First-principles data

Q: What does PBEsol on rescaled RPBE geometries give for a carbon interstitial in Co (Fm-3m) (FM, p_CH4 = p_H2 = 1 bar, compound phases excluded) (remark: the same calculation in RPBE missed its lab check on heats of solution; beyond the dilute limit, so only a formal value)?
A: The log₁₀ ceq (dissolved C atoms per host atom, T = 800 °C) is 0.0.

Task: estimate the r²SCAN+rVV10 on rescaled r²SCAN geometries result for a carbon interstitial in NZr (Fm-3m) (C on the N site with the host atom pushed off it, p(CH4) = p(H2) = 1 bar, assuming no compound formation) (remark: not checked against measurements).
Answer: log₁₀ ceq (dissolved C atoms per host atom, T = 100 °C) -60.0, log₁₀ ceq (dissolved C atoms per host atom, T = 400 °C) -30.6 and log₁₀ ceq (dissolved C atoms per host atom, T = 800 °C) -16.8

Q: What does RPBE on rescaled r²SCAN geometries give for a carbon interstitial in AlCo (Pm-3m) (p(CH4) = p(H2) = 1 bar, assuming no compound formation) (remark: not checked against measurements; run without spin, though r2SCAN would give the crystal moments)?
A: The log₁₀ ceq (dissolved C atoms per host atom, T = 100 °C) is -53.9, the log₁₀ ceq (dissolved C atoms per host atom, T = 400 °C) is -27.5 and the log₁₀ ceq (dissolved C atoms per host atom, T = 800 °C) is -15.1.

Task: estimate the r²SCAN+rVV10 on rescaled r²SCAN geometries result for a carbon interstitial in Al3Ni2 (P-3m1) (p(CH4) = p(H2) = 1 bar, assuming no compound formation) (remark: not checked against measurements).
Answer: log₁₀ ceq (dissolved C atoms per host atom, T = 100 °C) -45.2, log₁₀ ceq (dissolved C atoms per host atom, T = 400 °C) -22.7 and log₁₀ ceq (dissolved C atoms per host atom, T = 800 °C) -12.0